DFT results

- OH-terminated α-cristobalite SiO2(101) with 4.9 single Si-OH groups per nm², band of the Si-O stretch of O bonded to Mg and Si (one mode per cell) at the reacting site after the step O-SiMe3* + MgCp2 → O-Mg(C5H5)* + Si(C5H5)Me3 (earlier: SiMe3(NMe2) binds at O-H and loses NMe2 as HNMe2), cell area 1.6 nm²: GGA-PBEsol (remark: not checked against measurements; the product may have lower forms) infrared intensity (per cell, field normal to the surface) 150 km/mol